* MoOCl$_4$ on CO-precovered Mo(321) (7.2 CO/nm²), 1.11 nm² cell: rev-vdW-DF2 (remark: the layer rearranges into a higher form than its reference, and a lower one may exist; it may split as it lands) shortest bond from adsorbate Mo to surface Mo 2.64 Å, shortest bond from adsorbate Cl to surface Mo 2.43 Å, shortest bond from adsorbate O to surface Mo 2.04 Å, longest Mo-Cl bond length within the adsorbate 2.66 Å, Mo-O bond length within the adsorbate 2.00 Å
* substitutional Al on the Zr site with a paired O vacancy at the 180° domain boundary on the (010) plane in polar Pca2₁ ZrO$_2$, with the tetragonal pattern reversed and the polar layers in register, which is locally Pbca, charge +1, defect at (0, 0, 0) and (-0.25, -0.25, -0.25) of the non-polar parent's cell, 3-fold O site, one defect per 54 Å² of wall: r2SCAN+rVV10 (remark: not checked against measurements; the defect partly reverses its neighbours; the defect changes its form as the wall passes; a layer can be half reversed, so the wall's places are only nominal; a lower form, in which an atom hops or much of the host moves, isn't counted; uncorrected for its images' field, which can attract the wall) binding energy to the wall (positive if they attract) -0.083 eV
* MgZnSe$_2$ (P-4m2), point defect Bi$_{\mathrm{Zn}}$, an ordered alloy: DFT-HSE06 emission width at 300 K (hole capture at charge 0) 0.47 eV
* first-order saddle point on the gas-phase protolysis pathway from TaH$_2$(CH$_3$O)$_3$ + H$_2$ to TaH$_3$(CH$_3$O)$_2$ + CH$_3$OH, singlet path: ωB97X-D3(BJ) H-O distance (forming bond) 1.25 Å, H-O Mayer bond order (forming bond) 0.37
* tantalum (Ta) (P4$_2$/mnm), point defect Fe$_{\mathrm{i}}$: DFT-r2SCAN (remark: not checked against measurements) solution energy (against bulk Fe) 1.86 eV
* reaction Ru(tmm)(CO)3* → Ru(CO)3* + tmm* on Al-terminated RuAl(100) precovered with 5.0 C2H5 per nm², 1.61 nm² cell, tmm: trimethylenemethane: harmonic transition-state theory on RPBE//rev-vdW-DF2 (remark: DFT didn't follow the whole path; may be too fast, as any rise to the separated fragments isn't counted) log10 of the reaction probability per collision from the gas (300 °C, if the layer doesn't block it) -43.5
* the reaction NH3* + O* → NH2* + OH* on Hf/N-terminated HfN(100): rev-vdW-DF2 (remark: not checked against measurements) reaction energy (each species adsorbed separately) -0.64 eV
* amorphous In-Ga oxide (In:Ga = 2:1), O atom (bonded to 4 Ga; 3.72 Å from the defect) at interstitial H (charge +1; as a hydroxyl; nearest metals Ga at 2.4 Å, Ga at 2.4 Å, Ga at 2.4 Å, In at 2.8 Å and In at 2.9 Å): LAK on r2SCAN geometries (remark: such values missed their lab check; a learned potential made the glass) quadrupole coupling C_Q of ¹⁷O 1.54 MHz
* β-Si$_3$N$_4$(10-10) termination carrying 4.5 NH$_2$ + 4.5 NH per nm², C atom (bonded to 3 H and In; C-In 2.19 Å) of intact adsorbed InMe3, coverage 0.76 per nm²: PBEsol ΔSCF on r2SCAN+rVV10 geometries (remark: not checked against measurements) core-level C 1s binding-energy shift (relative to C bonded to 3 H and In in gaseous InMe3) -1.85 eV
* the reaction SiFN(CH3)2* → SiN(CH3)2* + F* on Si/Ti-terminated C54-TiSi2(131) (axes a < b < c): RPBE//rev-vdW-DF2 (remark: not checked against measurements) reaction energy (each species adsorbed separately) -0.63 eV
* reaction Al(hfac)(CH$_3$)* → Al(CH$_3$)* + hfac* on Rh(100), hfac: hexafluoroacetylacetonate: optB88-vdW//rev-vdW-DF2 (remark: this method puts whole depositions too far uphill) reaction energy (each species adsorbed separately) 0.70 eV
* gas-phase protolysis Rh(C2H4)2Cp + CH$_3$CH$_2$OH → Rh(CH$_3$CH$_2$O)(C$_2$H$_4$)$_2$ + CpH: ωB97M-V//ωB97X-D3(BJ) (remark: this method missed its lab check on activation energies; the saddle lies below the separated products) activation enthalpy at 298 K (from separated reactants, singlet path) 128.1 kJ/mol
* O/TiN(111) (1 ML in bulk-continuation N sites, 1/3 of the O present as OH), surface O atom (bonded to 3 Ti, and to Si of the adsorbate; 0.2 Å above the adsorbate-free surface's top heavy atom) beside the adsorbed product of the step O-H* + Si2Cl6 → O-Si(SiCl3)Cl2* + HCl (SiCl3 = trichlorosilyl), coverage 1.08 per nm²: r2SCAN+rVV10 (remark: an idealized termination; the product may have lower forms) shortest bond length O-Ti 2.19 Å, longest bond length O-Ti 2.24 Å, bond length O-Si (to the adsorbate) 1.64 Å
* Si2Cl6 adsorbed on Si-terminated CoSi2(111) precovered with 2.7 Me-amd per nm², 1.49 nm² cell, Me-amd: N,N'-dimethylacetamidinate: RPBE//rev-vdW-DF2 (remark: the same calculation in rev-vdW-DF2 missed its lab check on clean surfaces; the layer has a lower arrangement that the search missed) adsorption energy (negative if bound) 0.73 eV
* clean Al(111), Cu atom (in C5H7CuO2; bonded to O, and to 3 Al of the surface) of the adsorbed product of the step Cu(acac)2 → Cu(acac)* + acac*, coverage 0.91 per nm²: r2SCAN+rVV10 (remark: the product may have lower forms) bond length Cu-O 1.92 Å, shortest bond length Cu-Al (to the surface) 2.40 Å, longest bond length Cu-Al (to the surface) 2.51 Å, height above the adsorbate-free surface's top heavy atom 1.7 Å
* copper (Cu) (Fm-3m), ordered alloy with S on 1 of 16 Cu sites, neutral Cu15S cell of symmetry Im-3m, in tension along [110], other stresses relaxed: RPBE true tensile stress (at 1% tensile strain) 0.89 GPa, true tensile stress (at 2.5% tensile strain) 2.01 GPa, true tensile stress (at 5% tensile strain) 3.13 GPa, true tensile stress (at 6.2% tensile strain) 3.43 GPa, true tensile stress (at 7.5% tensile strain) 3.58 GPa, true tensile stress (at 8.8% tensile strain) 3.54 GPa
* amorphous InGaZnO$_4$ (a-InGaZnO$_4$), O atom (bonded to 1 Ga and 2 Zn; 2.67 Å from the defect) at an O vacancy (charge +2; the missing O was bonded to 4 Zn; nearest metals Zn at 2.3 Å, Zn at 2.4 Å, Zn at 2.4 Å, Zn at 3.3 Å and Zn at 3.4 Å): DFT-r2SCAN (remark: such values missed their lab check; a learned potential made the glass) quadrupole coupling C_Q of ¹⁷O 5.41 MHz, field-gradient asymmetry η 0.86
* amorphous In-Zn oxide (In:Zn = 1:3), O atom (neighbours Zn at 1.94 Å (which has 4 O), Zn at 1.99 Å (4 O), Zn at 2.06 Å (4 O), Zn at 2.07 Å (4 O); 3.94 Å from the defect) at an O vacancy (charge 0; the missing O was bonded to 4 Zn; nearest metals Zn at 1.2 Å, Zn at 1.5 Å, Zn at 2.6 Å, Zn at 3.0 Å and Zn at 3.0 Å), 1 eV broadening, energy scale calibrated to ZnO's measured peak: r2SCAN with a full core hole (remark: not checked against measurements; a learned potential made the glass; it may ionize in a larger cell; includes a lasting rearrangement of the glass) peak cross-section of the O K-edge absorption (1st of 3 peaks) 0.95 Mb, peak cross-section of the O K-edge absorption (2nd of 3 peaks) 0.58 Mb, peak cross-section of the O K-edge absorption (3rd of 3 peaks) 0.41 Mb
* LiF(100), ligand transfer F* + SiF2Cl2 → Cl* + SiF3Cl, which hands Cl to a top Li atom (originally bonded to 5 F), 1.18 nm² cell: r2SCAN+rVV10 (remark: this method missed its lab check on barriers; a lower path may exist) activation barrier (from the adsorbed state) 0.76 eV, transition-state energy (relative to the separated reactants) 0.32 eV, reverse barrier (from the adsorbed products) 0.92 eV, overall barrier (largest rise from any state to a later one, desorption included) 0.76 eV
* gallium zinc oxide (amorphous, 1 Ga per 5 Zn), Zn atom (bonded to 4 O; 3.19 Å from the defect) at interstitial H (charge +1; as a hydroxyl; nearest metals Zn at 2.4 Å, Zn at 2.5 Å, Zn at 2.5 Å, Zn at 2.6 Å and Zn at 2.8 Å): DFT-r2SCAN (remark: not checked against measurements; a learned potential made the glass; includes a lasting rearrangement of the glass; without the cell's charged background, about 0.2 eV higher per unit of positive charge; with the core hole its sign may differ) initial-state Zn 1s binding-energy shift (relative to its element's mean in the defect-free film) -0.06 eV, initial-state Zn 1s binding-energy shift (relative to the same atom without the defect) -0.24 eV
* a 6-atom Ni cluster on α-cristobalite SiO2(101) with 2.4 OSiMe3 and 2.4 OH per nm², lowest form found, unreacted with the surface: r2SCAN+rVV10 (remark: this method missed its lab check; may include a change of the surface itself; an atom lies within the surface; rests on an intact structure that is metastable against reacting with the surface) energy per atom relative to the bulk metal 2.14 eV, binding energy per atom against free atoms (positive if bound) 2.71 eV, energy to split into adsorbed clusters of 4 and 2 atoms 2.33 eV, energy to split into adsorbed clusters of 3 and 3 atoms 2.16 eV
* PZT 50/50 (Pb$_2$ZrTiO$_6$) (R3m), point defect Li$_{\mathrm{Zr}}$, with the pure elements as reservoirs: rev-vdW-DF2 with HSE06 band edges (remark: not checked against measurements) formation energy with Fermi level in mid gap 4.71 eV, most stable charge with Fermi level in mid gap -3 e
* SiH$_3$CH$_3$* ⟶ CH$_3$* + SiH$_3$* on Ni/Si-terminated NiSi(111) with a PF$_3$ areal density of 2.6 per nm², 1.16 nm² cell: r2SCAN+rVV10//rev-vdW-DF2 (remark: not checked against measurements) reaction energy (each species adsorbed separately) -1.51 eV
* ditungsten nitride (W$_2$N) (I4$_1$/amd), free-standing 0.78 nm diameter [110] nanowire, 24 atoms per repeat, as W16N8: RPBE on rescaled r2SCAN geometries (remark: this method missed its lab check on elements' work functions; partly reconstructed from the ideal cut) work function 4.31 eV
* CuAu-I ordered InGaAs$_2$, Si$_{\mathrm{Ga}}$-Zn$_{\mathrm{Ga}}$, In and Ga in alternate (001) planes (the real alloy is mostly random), charge 0, Cs symmetry, local vibrational mode: the 2nd highest of 3, mainly a stretch of As-Si: RPBE at r2SCAN's lattice harmonic wavenumber (64-site cell, one k-point) 357 cm-1
* gallium nitride (GaN), point defect Ta$_{\mathrm{Ga}}$, charge +1, spin 1/2, about Cs symmetry, nucleus: Ga with 4 N at 1.94 to 1.98 Å, 3.31 Å from the atom with the most spin: DFT-HSE06 (remark: the isotropic part lacks core polarization) isotropic ⁶⁹Ga hyperfine coupling a 132 MHz, axial ⁶⁹Ga hyperfine coupling b (A∥ = a + 2b) 5.86 MHz
* OH-functionalized 4H-SiC(0001) with one group per top-layer Si atom, band of the bend of OH bonded to Si (mixed with the Si-O stretch of OH bonded to Si; the lower in wavenumber of 2 such; one mode per cell) at the reacting site after the step O-H* + SiMe3(NMe2) → O-SiMe3* + HNMe2, 1.0 nm² cell: DFT-PBEsol (remark: an idealized termination; the product may have lower forms) harmonic wavenumber 894 cm-1
* Ga dangling bond (back-bonds to two As and one O) near Al$_2$O$_3$ on In$_{0.5}$Ga$_{0.5}$As(001) with a cation-terminated surface, 0.5 Å into the In0.5Ga0.5As from interface 1, the upper cation-terminated (001) face of In0.5Ga0.5As against Al2O3, total charge 0, reaction: Ga-H + H2O → Ga-OH + H2: r2SCAN+rVV10 (remark: one path at one site in one model; the products have a lower arrangement; not checked against measurements) reverse barrier 1.18 eV, reaction energy (final less initial state) 0.00 eV
* indium zinc oxide (amorphous, 2 In per 1 Zn), O atom (bonded to 2 In and 2 Zn; 3.29 Å from the defect) at an O vacancy (charge 0; the missing O was bonded to 1 In and 3 Zn; nearest metals Zn at 1.9 Å, In at 2.2 Å, Zn at 2.3 Å, Zn at 2.3 Å and In at 3.3 Å): HSE06 on r2SCAN geometries (remark: such values missed their lab check; a learned potential made the glass; includes a lasting rearrangement of the glass) quadrupole coupling C_Q of ¹⁷O 1.76 MHz
* the gas-phase protolysis Pt(CH3)(cod)Cl + HCl → Pt(cod)Cl2 + CH4, cod: 1,5-cyclooctadiene: ωB97X-D3(BJ) activation entropy at 298 K and 1 bar (from separated reactants, singlet path) -153.8 J/(mol K), zero-point contribution to the activation enthalpy (from separated reactants, singlet path) 1.4 kJ/mol
* corundum (alumina), point defect Mo$_{\mathrm{Al}}$, net spin 1 μB at charge +2 and 2 μB at charge +1: HISS (remark: such values missed their lab check) emission width at 0 K (electron capture at charge +2) 0.79 eV, emission width at 0 K (hole capture at charge +1) 0.73 eV
* SiH$_3$CH$_3$(ads) → SiH$_2$CH$_3$(ads) + H(ads) on Si-terminated TaSi$_2$(10-12), CH$_3$-precovered at 7.9 nm⁻², 1.53 nm² cell: optB88-vdW//rev-vdW-DF2 (remark: the same calculation in rev-vdW-DF2 missed its lab check on clean surfaces' barriers; the surface itself rearranges; the layer rearranges into a higher form than its reference, and a lower one may exist; an adsorbed state may be short-lived; the layer has a lower arrangement that the search missed; counts from the reactant's rearranged layer; the top may be too high, as its layer is in a higher form than the reactant's; only an estimate, as no saddle converged) reverse activation barrier from the separately adsorbed products 0.67 eV